NaLiTaNbO6 (space group R3, no. 146), neutral oxygen vacancy defect (VO) (3-fold site), 40-atom cell by DFT (PBEsol) → average outward relaxation of the first-neighbor shell around the defect 0.082 Å, maximum host-atom displacement 0.200 Å